Calculated properties

PBEsol ΔSCF on r2SCAN+rVV10 geometries run on a-InGaZnO4 functionalized with OH at 6.9 groups/nm², O atom (bonded to H and C; accepting an H bond from O, donating an H bond to O) of intact adsorbed HCOOH, coverage 0.86 per nm² (remark: not checked against measurements; one small patch, and a learned potential made the glass; the surface is metastable, as it has a lower form) finished: O 1s BE shift (ref. O bound to H and C in HCOOH gas) = -2.62 eV
HSE06 ΔSCF on r2SCAN+rVV10 geometries run on clean (0001) face of Al2O3 in the alpha phase, O atom (bonded to H and C, and to Al of the surface; donating an H bond to O) of intact adsorbed acetylacetone (enol), coverage 0.73 per nm² (remark: not checked against measurements; at best metastable, as a reacted form is lower) finished: core-level O 1s binding-energy shift (relative to O bonded to H and C in gaseous Hacac) = 1.60 eV
r2SCAN ΔSCF on r2SCAN+rVV10 geometries run on (101) surface of α-cristobalite SiO2 bearing 2.4 trimethylsiloxy and 2.4 OH groups per square nanometer, O atom (in C2HF3O2; bonded to C, and to Si of the surface) of reacted CF3COOH (turned into C3H4F3O2 (with CH3 from the slab, on Si)), coverage 0.61 per nm² (remark: not checked against measurements; one of several forms of this termination; other products may be lower) finished: O 1s binding energy shift relative to O bonded to C in gas-phase CF3COOH = -2.34 eV, initial-state contribution to the O 1s core-level shift relative to O bonded to C in gas-phase CF3COOH = -1.04 eV, final-state relaxation contribution to the O 1s chemical shift from oxygen bonded to carbon in the free CF3COOH molecule = -1.30 eV
r2SCAN ΔSCF run on beta-Ga2O3 [C2/m], F on O's site next to interstitial H, charge 0, on the O site with 3 Ga at 1.84 to 1.94 Å, atom: O with 3 Ga at 1.84 to 1.87 Å, 2.3 Å from the defect (remark: such values missed their lab check) finished: O 1s BE shift referenced to the same crystallographic site in the pristine host = -0.67 eV, O 1s core-level binding energy shift relative to the average over O sites in the perfect crystal = -0.55 eV, O 1s BE shift due to initial-state effects, relative to the same lattice site in the pristine bulk = -0.60 eV, screening contribution to the O 1s binding-energy shift with respect to the corresponding site in the pristine crystal = -0.07 eV